Simulation summary

## Y2CoPtC in P4/mmm
r2SCAN meta-GGA results
c-axis resistivity–mean free path product: 7.247 10⁻¹⁶ Ω m²

## Ag5Sn in R32, no. 155, same cell size and shape as Pd5Sn
DFT (PBEsol) results
c-axis resistivity–mean free path product: 15.24 10⁻¹⁶ Ω m²